Simulation summary

formula	symmetry	functional	result	experiment
Na2AgSbBr6	C2/m	r²SCAN+rVV10	cell volume per atom 29 Å³/atom	-
Li4CuAlSe4	Pmmn	r²SCAN+rVV10	net spin moment 0.0 μB/atom	-
chalcopyrite silver indium diselenide	I-42d	HSE06 hybrid DFT	calculated E_g (direct) 0.92 eV	band gap 1.24 eV (chalcopyrite, direct)
Rb2NiMnBr6	Fm-3m	r²SCAN+U+rVV10	net spin moment 0.3 μB/atom	-